Calculated properties

Compound, Case, Theory, Result
elemental silicon, "C–N complex (C_i–N_i), charge 0, spin 1/2, about Cs symmetry, nucleus: Si with 4 Si at 2.33 to 2.36 Å, 3.15 Å from the atom with the most spin, mean of 2 alike", HSE06 hybrid DFT, ∫(ρ↑ − ρ↓) dV over the atom's Voronoi cell 0.035 electrons; s contribution to the site's PAW-sphere spin magnetisation 0.004 electrons; p-projected spin magnetization within the atom's PAW sphere 0.013 electrons; integrated d spin density inside the atomic PAW sphere 0.001 electrons
4H-carborundum, "carbon divacancy (v_C–v_C), 4H polytype, charge -1, spin 1/2, on the quasi-cubic site of C and the quasi-cubic site of C, about C1 symmetry, nucleus: Si with 3 C at 1.88 to 1.89 Å, with the most spin", r2SCAN on HSE06 geometries, ∫(ρ↑ − ρ↓) dV over the atom's Voronoi cell 0.375 electrons